Calculated properties

compound	case	method	minimum Ga-Cu distance between adsorbate Ga and surface Cu [Å]
Ga(NEt2)3 adsorbed on bare Cu(111)	coverage 0.67 × 10¹⁴ cm⁻², molecular state	vdW-DF2	2.63